Q: What does PBEsol give for C substituting for Si at the coincidence interface of tetragonal MoSi2(110) with N-terminated TiN(111) (one solute atom per 0.71 nm², matched at 4:9 surface cells, rotated by 0.1°, TiN strained by 0.9% and 0.6%) (remark: the same calculation in r2SCAN missed its lab check; an idealized interface, with no sites tried inside the TiN; the fracture surfaces are metastable)?
A: The Δ(2γ_int) per solute atom in the Rice-Wang model, solute on the MoSi2 fracture surface (negative = embrittling) is -0.84 eV.

Q: What does r²SCAN give for Sb substituting for Si at the coincidence interface of tetragonal WSi2(110) with N-terminated TiN(111) (one solute atom per 0.71 nm², matched at 4:9 surface cells, rotated by 0.2°, TiN strained by 1.2% and 0.4%) (remark: this method missed its lab check; an idealized interface, with no sites tried inside the TiN; the fracture surfaces are metastable)?
A: The Δ(2γ_int) per solute atom in the Rice-Wang model, solute on the TiN fracture surface (negative = embrittling) is -0.27 eV and the ΔW_sep/A, solute on the TiN fracture surface is -0.06 J m⁻².

Task: estimate the PBEsol result for Ge substituting for Al at the (211) twin boundary in θ-CuAl2 (one solute atom per 0.74 nm²) (remark: not checked against measurements).
Answer: ΔW_sep per solute atom (Rice-Wang), solute at the most stable site of either fracture surface, negative for embrittlement -0.34 eV

Q: What does r²SCAN give for Ni at the Σ3 (111)[1-10] symmetric tilt grain boundary in fcc Al (one solute atom per 0.83 nm²) (remark: only its sign was checked against measurements; may depend on the cell's size)?
A: The Rice-Wang change in work of separation per solute atom, solute left in its as-cleaved position (negative if embrittling) is 0.29 eV and the change in ideal work of separation per area, solute remaining where cleavage leaves it is 0.06 J m⁻².

Q: What does PBEsol give for Mo_Ir at the Σ5 (310)[001] STGB of CsCl-type IrAl (one solute per 0.85 nm² of boundary area) (remark: not checked against measurements)?
A: The Rice-Wang change in work of separation per solute atom, solute left in its as-cleaved position (negative if embrittling) is 1.26 eV.

Q: What does r²SCAN give for interstitial C at the Σ5 (310)[001] STGB in L1_2-ordered Al3Sc (one solute per 1.06 nm² of boundary area) (remark: not checked against measurements)?
A: The ΔW_sep per solute atom (Rice-Wang), solute at the most stable site of either fracture surface, negative for embrittlement is -0.16 eV, the areal change in separation energy caused by the solute, for the most favorable site on either fracture surface is -0.02 J m⁻² and the surface segregation energy from an interstitial site in bulk Al3Sc, solute at its most stable site on either fracture surface (negative if bound) is -1.02 eV.

Q: What does r²SCAN give for Mn substitution for Si at the (111) TB in MnP-type NiSi (one solute per 1.14 nm² of boundary area) (remark: not checked against measurements; the cut leaves faces that lie above the crystal's plain ones)?
A: The ΔW_sep per solute atom (Rice-Wang), solute at the most stable site of either fracture surface, negative for embrittlement is -0.84 eV, the areal change in separation energy caused by the solute, for the most favorable site on either fracture surface is -0.12 J m⁻² and the surface segregation energy from a substitutional site in bulk NiSi, solute at its most stable site on either fracture surface (negative if bound) is -0.83 eV.

Q: What does PBEsol give for O at the Cu(111)/W(110) coincidence interface (one solute per 1.11 nm² of interface, lattice-matched at 10:8 surface cells with a 5.3° twist, mismatch strain of -0.3% and -2.3% taken up by W) (remark: the same calculation in r2SCAN missed its lab check; an idealized interface, with no sites tried inside the W; the conductor would break within itself first)?
A: The Rice-Wang change in work of separation per solute atom, solute on the W fracture surface (negative if embrittling) is -2.91 eV.

Task: estimate the PBEsol result for substitutional Cl on the Co sublattice at the B20 CoSi(001)/Ru(0001) coincidence interface (one solute per 0.96 nm² of interface, lattice-matched at 5:15 surface cells with a 11.6° twist, mismatch strain of 2.5% and -1.4% taken up by Ru) (remark: the same calculation in r2SCAN missed its lab check; an idealized interface, with no sites tried inside the Ru; the interface was relaxed in a higher electronic state; the conductor would break within itself first).
Answer: Δ(2γ_int) per solute atom in the Rice-Wang model, solute on the CoSi fracture surface (negative = embrittling) -4.41 eV

Q: What does rev-vdW-DF2 give for Mn-doped Mo(110)/bilayer graphene coincidence interface (one solute atom per 1.12 nm², matched at 16:22 surface cells, rotated by 6.2°, graphene strained by -0.1% and -2.6%) (remark: the same calculation in r2SCAN missed its lab check; an idealized interface, with no sites tried inside the graphene)?
A: The Rice-Wang cohesion enhancement per segregant atom on the graphene fracture face (negative values indicate embrittlement) is 3.70 eV.

Task: estimate the PBEsol result for Co on the Si site at the (131) twin boundary in C54 TiSi2 (areal solute density 1/0.73 nm⁻², indices referred to a cell with a < b < c) (remark: not checked against measurements).
Answer: Rice-Wang change in work of separation per solute atom, solute left in its as-cleaved position (negative if embrittling) 0.90 eV

Task: estimate the RPBE result for palladium at the coincidence-lattice interface of ruthenium (0001) with the titanium-terminated (111) face of TiN (areal solute density 1/1.01 nm⁻², commensurate 16:13 surface cells, θ = 13.9°, ε(TiN) = 0.3%, 0.3%) (remark: the same calculation in r2SCAN missed its lab check; an idealized interface, with no sites tried inside the TiN; the conductor would break within itself first).
Answer: Δ(2γ_int) per solute atom in the Rice-Wang model, solute on the TiN fracture surface (negative = embrittling) -0.92 eV

Task: estimate the RPBE result for Nb at the Cu/TaN coincidence phase boundary, (111) plane of Cu against the N-terminated (0001) plane of WC-type TaN (areal solute density 1/0.66 nm⁻², commensurate 4:3 surface cells, θ = 30°, ε(TaN) = -0.6%, -0.6%) (remark: the same calculation in r2SCAN missed its lab check; an idealized interface, with no sites tried inside the TaN; may depend strongly on the coverage; the two sides sheared, so it depends on the coverage; the fracture surfaces are metastable).
Answer: Rice-Wang change in work of separation per solute atom, solute on the Cu fracture surface (negative if embrittling) 2.95 eV

Q: What does PBEsol give for Ru substituting for Al at the coincidence interface of NiAl(110) with Si-terminated 3C-SiC(111) (areal solute density 1/1.16 nm⁻², commensurate 10:14 surface cells, θ = 10.9°, ε(SiC) = 1.4%, -0.6%) (remark: the same calculation in r2SCAN missed its lab check; an idealized interface, with no sites tried inside the SiC)?
A: The Δ(2γ_int) per solute atom in the Rice-Wang model, solute on the NiAl fracture surface (negative = embrittling) is 0.61 eV.

Q: What does r²SCAN give for copper substituting for scandium at the coincidence interface of Al3Sc(111) with N-terminated wurtzite-type AlN(000-1) (areal solute density 1/1.16 nm⁻², commensurate 4:13 surface cells, θ = 13.9°, ε(AlN) = 3.2%, 3.2%) (remark: this method missed its lab check; an idealized interface, with no sites tried inside the AlN; the conductor would break within itself first; the fracture surfaces are metastable)?
A: The Δ(2γ_int) per solute atom in the Rice-Wang model, solute on the Al3Sc fracture surface (negative = embrittling) is 0.10 eV and the ΔW_sep/A, solute on the Al3Sc fracture surface is 0.01 J m⁻².

Task: estimate the PBEsol result for Rh segregant at the coincidence interface between Cu(111) and β-Si3N4(0001) (areal solute density 1/0.50 nm⁻², commensurate 9:1 surface cells, θ = 0°, ε(Si3N4) = -0.3%, -0.3%) (remark: the same calculation in r2SCAN missed its lab check; an idealized interface, with no sites tried inside the Si3N4; the conductor would break within itself first; the fracture surfaces are metastable; includes a transfer of charge that parted faces wouldn't have).
Answer: Δ(2γ_int) per solute atom in the Rice-Wang model, solute on the Si3N4 fracture surface (negative = embrittling) 1.07 eV

Q: What does PBEsol give for Ni at the Σ3 (111)[1-10] symmetric tilt grain boundary in fcc Rh (one solute atom per 0.75 nm²) (remark: only its sign in r2SCAN was checked against measurements)?
A: The ΔW_sep per solute atom (Rice-Wang), solute at the most stable site of either fracture surface, negative for embrittlement is -0.04 eV.

Task: estimate the RPBE result for Cu_Si at the CSL interface between B20-type CoSi(001) and WC-type TaN(0001) with Ta termination of the TaN (areal solute density 1/1.54 nm⁻², commensurate 8:21 surface cells, θ = 0°, ε(TaN) = -0.5%, -1.5%) (remark: the same calculation in r2SCAN missed its lab check; an idealized interface, with no sites tried inside the TaN; the interface was relaxed in a higher electronic state; the host has moments that may be an artifact; the conductor would break within itself first).
Answer: Δ(2γ_int) per solute atom in the Rice-Wang model, solute on the CoSi fracture surface (negative = embrittling) 0.66 eV

Task: estimate the PBEsol result for Ga segregant at the coincidence interface between Mo(110) and β-Si3N4(0001) (areal solute density 1/1.05 nm⁻², commensurate 15:2 surface cells, θ = 19.5°, ε(Si3N4) = 3.6%, 1.5%) (remark: the same calculation in r2SCAN missed its lab check; an idealized interface, with no sites tried inside the Si3N4; the fracture surfaces are metastable; the parted face has a broken bond, near which the guest sits; includes a transfer of charge that parted faces wouldn't have).
Answer: Δ(2γ_int) per solute atom in the Rice-Wang model, solute on the Si3N4 fracture surface (negative = embrittling) -1.46 eV

Task: estimate the r²SCAN result for Co_Rh at the Σ3 (112)[1-10] STGB in CsCl-type RhAl (one solute per 0.87 nm² of boundary area) (remark: not checked against measurements).
Answer: ΔW_sep per solute atom (Rice-Wang), solute at the most stable site of either fracture surface, negative for embrittlement 0.26 eV, areal change in separation energy caused by the solute, for the most favorable site on either fracture surface 0.05 J m⁻² and surface segregation energy from a substitutional site in bulk RhAl, solute at its most stable site on either fracture surface (negative if bound) 0.09 eV

Task: estimate the r²SCAN result for Y at the Σ11 (332)[1-10] symmetric tilt grain boundary in bcc Mo (one solute atom per 0.93 nm²) (remark: only its sign was checked against measurements).
Answer: ΔW_sep per solute atom (Rice-Wang), solute at the most stable site of either fracture surface, negative for embrittlement -1.98 eV and areal change in separation energy caused by the solute, for the most favorable site on either fracture surface -0.34 J m⁻²

Task: estimate the r²SCAN result for Mg substituting for Co at the coincidence interface of Si-terminated CoSi2(111) with Ru(0001) (one solute atom per 0.86 nm², matched at 7:13 surface cells, rotated by 5.2°, Ru strained by 2% and 2%) (remark: this method missed its lab check; an idealized interface, with no sites tried inside the Ru; the conductor would break within itself first).
Answer: Rice-Wang change in work of separation per solute atom, solute on the Ru fracture surface (negative if embrittling) -0.26 eV and areal change in interface separation energy caused by the solute, solute left on the Ru surface -0.05 J m⁻²

Q: What does RPBE give for boron interstitial at the coincident-site interface joining Al3Sc(111) to the N-terminated WC-type TaN(0001) face (areal solute density 1/0.87 nm⁻², commensurate 1:4 surface cells, θ = 0°, ε(TaN) = -1.6%, -1.6%) (remark: the same calculation in r2SCAN missed its lab check; an idealized interface, with no sites tried inside the TaN; the conductor would break within itself first; the fracture surfaces are metastable)?
A: The Δ(2γ_int) per solute atom in the Rice-Wang model, solute on the Al3Sc fracture surface (negative = embrittling) is -0.79 eV.

Task: estimate the r²SCAN result for Ti substituting for Al at the coincidence interface of RuAl(110) with N-terminated TiN(111) (one solute atom per 1.64 nm², matched at 13:21 surface cells, rotated by 11.3°, TiN strained by 1.7% and -1.2%) (remark: this method missed its lab check; an idealized interface, with no sites tried inside the TiN; the host has moments that may be an artifact; may not be fully relaxed).
Answer: Δ(2γ_int) per solute atom in the Rice-Wang model, solute on the TiN fracture surface (negative = embrittling) 0.51 eV and ΔW_sep/A, solute on the TiN fracture surface 0.05 J m⁻²